[r2SCAN+rVV10] Na3TlPu2Se6 in #12: total magnetic moment per atom = 0.00 μB per atom
[DFT (r2SCAN)] Y5Ru2Ga in #140: total magnetic moment per atom = 0.04 μB per atom
[DFT (r2SCAN)] CuPdAsO6 in P-31c: total magnetic moment per atom = 0.22 μB per atom
[r2SCAN+U] NaMn3O8 in C2/m: total magnetic moment per atom = 0.50 μB per atom